LuMn6Se8 (Fm-3m) (-1% uniaxial strain along [111]) was studied in HSE06 (remark: not the ground state), where its density of states within about 0.4 eV of the Fermi level equals 0.134 states/eV per atom, its spin polarisation near the Fermi level equals 86.27 % and its largest spin moment on one atom equals 4.454 μB.

Within r2SCAN, Li5Fe2Cr5O12 (C2) is found to have a largest spin moment on one atom of 3.620 μB.

HfTi2Cu4Si4 (Imm2) (-1% biaxial strain in the (010) plane) was studied in r2SCAN, where its density of states within about 0.4 eV of the Fermi level equals 0.488 states/eV per atom, its energy relative to the unstrained cell equals 2.777 meV/atom and its mean in-plane stress, positive in tension equals -2.917 GPa.

Within SevenNet-0 (machine-learned potential), MnRu2PtNi4 (P4/mmm) is found to have an elastic constant C44 of 91.64 GPa, a Poisson's ratio (Hill average) of 0.350, a longitudinal speed of sound in a polycrystal of 5.105 km/s, a transverse speed of sound in a polycrystal of 2.454 km/s and an elastic Debye temperature of 356.1 K.

Zr2SnSSe5 (Cm) (+1.6% biaxial strain in the (001) plane) was studied in PET-MAD-S 1.6+D3(BJ) (machine-learned potential), where its energy relative to the unstrained cell equals 3.213 meV/atom and its mean in-plane stress, positive in tension equals 1.362 GPa.

Rh6Pt (C2/m) (-0.8% uniaxial strain along [010]) was studied in HSE06, where its volume equals 13.7 Å³ per atom.

AlGaS2Te (Pmm2) (+4.5% shear strain between [100] and [001]) was studied in HSE06 (remark: doubtful), where its electron effective mass equals 0.49 electron masses.

YNiZn4 (F-43m) was studied in r2SCAN, where its density equals 7.226 g/cm³, its mean distance to the nearest neighbour equals 2.684 Å, its lattice constant a equals 7.218 Å and its mean distance from the Ni site to its 16 nearest neighbours equals 3.024 Å.

Within HSE06, InGaAlSb3 (Cm) (+1.5% uniaxial strain along [001]) is found to have a calculated band gap of 0.96 eV.

ordered Ga0.5Al0.375In0.125As0.75Sb0.25 (Cm) (-1.2% uniaxial strain along [100]) was studied in HSE06, where its calculated band gap equals 0.91 eV.

Within r2SCAN, Na3Ag3As2 (R-3m) is found to have a volume of 23.1 Å³ per atom.

Rb2FeSe2 (Ibam) was studied in HSE06, where its formation energy equals -1.05 eV per atom.

Within DD-r²SCANH, Li9BiSb2 (Immm) (+0.75% biaxial strain in the (001) plane) (remark: doubtful: the step to a band edge, which was taken from another method's bands, may not hold here) is found to have a calculated band gap of 1.37 eV.

Fe2WCSn (P4/mmm) was studied in mBEEF, where its magnetic moment equals 0.77 μB per atom.

Within MS2, CeNi2Si2 (I4/mmm) is found to have a density of states within about 0.2 eV of the Fermi level of 1.027 states/eV per atom.

CaMnSb2 (P4/nmm) (+1.5% biaxial strain in the (001) plane) was studied in HSE06, where its largest spin moment on one atom equals 4.300 μB.

Ba3FeSn2O9 (P-3m1) (at 5 GPa) was studied in AM05, where its volume equals 13.2 Å³ per atom.

triiron aluminide (Fe3Al) (Fm-3m) (+0.75% uniaxial strain along [110]) was studied in MS-B86bl (remark: doubtful: the cells may differ in a second way, such as a distortion that only some of them made, so their differences needn't come from the stated change), where its magnetic moment equals 1.69 μB per atom. In the lab, unstrained Fe3Al (Fm-3m) shows a saturation moment per atom of 1.3 μB.

Within vdW-DF-cx, Hf2Co6C (Fm-3m) (remark: doubtful: it includes the strain energy of another functional's geometry) is found to have a formation energy of -0.42 eV per atom.

La4NbZrO10 (Amm2) was studied in PBEsol, where its calculated band gap equals 0.00 eV.

Within r2SCAN, IrO2 (Pa-3) is found to have a density of states within about 0.4 eV of the Fermi level of 0.621 states/eV per atom.

HfV2C2 (Immm) was studied in LAK (remark: doubtful: it includes the strain energy of another functional's geometry), where its formation energy equals -0.73 eV per atom.

Within r2SCAN, Y6Ru4ZnCd (P4/mmm) (at 1 GPa) is found to have a change in volume of -1.160 %.

Within PET-OMat-S (machine-learned potential), V2Co (I4/mcm) is found to have a volume of 12.7 Å³ per atom.